[DFT (r2SCAN)] CuNb₃O₈ (P1̄): energy relative to competing phases = 18 meV atom⁻¹
[DFT (r2SCAN)] BaSr3In6Ga2Ge15 (R3): energy relative to competing phases = 41 meV atom⁻¹
[DFT (r2SCAN)] LiIr3O8 (C2/m): energy relative to competing phases = 12 meV atom⁻¹, D(EF) = 0.41 per eV per atom
[r2SCAN+rVV10] SeTeW (P3̄m1) (remark: with spin-orbit coupling): energy relative to competing phases = 56 meV atom⁻¹
[r2SCAN+U] CuGdLaO₆Ti (P2₁): energy relative to competing phases = 29 meV atom⁻¹
[r2SCAN+rVV10] Cu₃Sn (Pm3̄m): energy relative to competing phases = 61 meV atom⁻¹, D(EF) = 0.27 per eV per atom
[DFT (r2SCAN)] B₄MoRe₃ (P3m1): energy relative to competing phases = 104 meV atom⁻¹, D(EF) = 0.33 per eV per atom
[DFT (r2SCAN)] strontium metaborate (Pbca): energy relative to competing phases = 8 meV atom⁻¹
[DFT (r2SCAN)] AlBe₃CuO₅ (R3m): energy relative to competing phases = 11 meV atom⁻¹, cohesive energy Ec = 6.00 eV atom⁻¹
[DFT (r2SCAN)] La3TiBi5 (P63/mcm): energy relative to competing phases = -1 meV atom⁻¹, D(EF) = 0.33 per eV per atom
[DFT (r2SCAN)] PdPt₂Zr (Cmcm): energy relative to competing phases = 5 meV atom⁻¹
[r2SCAN+rVV10] FeSSe (Pbca): energy relative to competing phases = 22 meV atom⁻¹, cohesive energy Ec = 4.00 eV atom⁻¹
[DFT (r2SCAN)] As₆PdSi₁₂ (R3̄): energy relative to competing phases = 114 meV atom⁻¹
[DFT (r2SCAN)] La₃Si₈Th (P6/mmm): energy relative to competing phases = 29 meV atom⁻¹, cohesive energy Ec = 5.25 eV atom⁻¹, D(EF) = 0.59 per eV per atom
[DFT (r2SCAN)] As₃Li₅MgZn (P3m1): energy relative to competing phases = 24 meV atom⁻¹
[r2SCAN+rVV10] As₂SeTa₃ (P6̄2m) (remark: with spin-orbit coupling): energy relative to competing phases = 86 meV atom⁻¹